Formula	Symmetry	System	Functional	Remark	Result
orthorhombic niobium tungsten vanadium sulfide NbWV<sub>2</sub>S<sub>8</sub>	Imm2	-	PBEsol+DMFT	-	largest lasting moment of a d shell in the paramagnet 0.542 μB; largest instantaneous moment of a d shell 1.830 μB
Ru2RhCoAl4	R3m	-	PBEsol+DMFT	-	largest lasting moment of a d shell in the paramagnet 0.139 μB; largest instantaneous moment of a d shell 1.358 μB
orthorhombic Pd-Mn-Ni compound PdMnNi<sub>3</sub>	Imm2	-	PBEsol+DMFT	-	largest lasting moment of a d shell in the paramagnet 3.491 μB; largest instantaneous moment of a d shell 3.662 μB
monoclinic Sr-Rh-Bi compound SrRhBi	P2<sub>1</sub>/m	-	PBEsol+DMFT	-	largest lasting moment of a d shell in the paramagnet 0.066 μB; largest instantaneous moment of a d shell 1.080 μB; mass enhancement of the quasiparticles 1.087
Zr2Ti4CrN7	I4/mmm	Mn substituting for Ti (site 1 of 2), 25% Mn	PBEsol+DMFT	not the ground state	largest lasting moment of a d shell in the paramagnet 4.409 μB; largest instantaneous moment of a d shell 4.484 μB
rhombohedral titanium vanadium telluride Ti<sub>3</sub>VTe<sub>8</sub>	R-3m	-	PBEsol+DMFT	-	largest lasting moment of a d shell in the paramagnet 1.665 μB; largest instantaneous moment of a d shell 2.382 μB; mass enhancement of the quasiparticles 2.204
rhombohedral Zr-V-Mn compound Zr<sub>2</sub>V<sub>3</sub>Mn	R-3m	-	PBEsol+DMFT	-	largest lasting moment of a d shell in the paramagnet 0.280 μB; largest instantaneous moment of a d shell 1.996 μB
Zn<sub>2</sub>SiO<sub>4</sub> phase II	-	Cr-for-Zn substitution (Cr<sub>Zn</sub>), substitution level 1/12	PBEsol+DMFT	-	largest lasting moment of a d shell in the paramagnet 3.884 μB; largest instantaneous moment of a d shell 3.925 μB
monoclinic Fe-Co-Pt compound FeCoPt<sub>2</sub>(010)	Cm	4.0 Å thin film	PBEsol+DMFT	-	largest lasting moment of a d shell in the paramagnet 2.886 μB; largest instantaneous moment of a d shell 3.010 μB
hexagonal tantalum manganese germanide TaMnGe(10-10)	P-62m	22.2 Å thin film	PBEsol+DMFT	-	largest lasting moment of a d shell in the paramagnet 2.745 μB; largest instantaneous moment of a d shell 3.111 μB
hexagonal Zr-Co-Al compound Zr<sub>2</sub>Co<sub>3</sub>Al(10-10)	P6<sub>3</sub>/mmc	8.7 Å thin film	PBEsol+DMFT	-	largest lasting moment of a d shell in the paramagnet 0.460 μB; largest instantaneous moment of a d shell 1.490 μB; mass enhancement of the quasiparticles 1.369
bixbyite Y<sub>2</sub>O<sub>3</sub>	-	vanadium-for-Y substitution (site 1 of 2), substitution level 1/16	PBEsol+DMFT	-	largest lasting moment of a d shell in the paramagnet 1.969 μB; largest instantaneous moment of a d shell 2.142 μB
AlB2-type CrB<sub>2</sub>	-	Rh-for-Cr substitution (Rh<sub>Cr</sub>), substitution level 1/8	PBEsol+DMFT	-	largest lasting moment of a d shell in the paramagnet 1.611 μB; largest instantaneous moment of a d shell 2.381 μB
Ca2CuN2	I4/mmm	neutral Cu-on-Ca antisite, 25-atom cell	PBEsol+DMFT	-	largest lasting moment of a d shell in the paramagnet 0.003 μB; largest instantaneous moment of a d shell 0.373 μB
PtNi12Sb3	P4/mmm	Co substituting for Ni (site 5 of 5), 8.33% Co	PBEsol+DMFT	-	largest lasting moment of a d shell in the paramagnet 0.430 μB; largest instantaneous moment of a d shell 1.465 μB
tetragonal zirconium vanadium nitride Zr<sub>4</sub>VN<sub>4</sub>	I4/m	-	PBEsol+DMFT	-	largest lasting moment of a d shell in the paramagnet 0.714 μB; largest instantaneous moment of a d shell 1.955 μB; mass enhancement of the quasiparticles 1.488
L12 VPt<sub>3</sub>	-	-	PBEsol+DMFT	-	largest lasting moment of a d shell in the paramagnet 1.345 μB; largest instantaneous moment of a d shell 2.215 μB
FeIn2S4	I-42m	(101) surface, 4.9 Å film	PBEsol+DMFT	-	largest lasting moment of a d shell in the paramagnet 3.202 μB; largest instantaneous moment of a d shell 3.292 μB
tetragonal V-Cu-Ga compound VCuGa<sub>2</sub>	P4/mmm	Pd-for-Cu substitution (Pd<sub>Cu</sub>), substitution level 1/8	PBEsol+DMFT	-	largest lasting moment of a d shell in the paramagnet 0.330 μB; largest instantaneous moment of a d shell 1.938 μB
15R-SiC	R3m	Mo substituting for Si (site 5 of 5), 20% Mo	PBEsol+DMFT	-	largest lasting moment of a d shell in the paramagnet 0.120 μB; largest instantaneous moment of a d shell 1.743 μB
alpha-MoO3	Pnma	Pd substituting for Mo, 12.5% Pd	PBEsol+DMFT	-	largest lasting moment of a d shell in the paramagnet 0.033 μB; largest instantaneous moment of a d shell 1.187 μB
monoclinic manganese iron aluminum boride MnFe<sub>3</sub>Al<sub>2</sub>B<sub>4</sub>	Cm	-	PBEsol+DMFT	-	largest lasting moment of a d shell in the paramagnet 0.777 μB; largest instantaneous moment of a d shell 1.986 μB; mass enhancement of the quasiparticles 2.174
orthorhombic Ir-Co compound Ir<sub>5</sub>Co<sub>3</sub>	Cmmm	-	PBEsol+DMFT	-	largest lasting moment of a d shell in the paramagnet 0.695 μB; largest instantaneous moment of a d shell 1.620 μB
MoAl12	Im-3	Ti substituting for Al, 8.33% Ti	PBEsol+DMFT	-	largest lasting moment of a d shell in the paramagnet 0.252 μB; largest instantaneous moment of a d shell 1.705 μB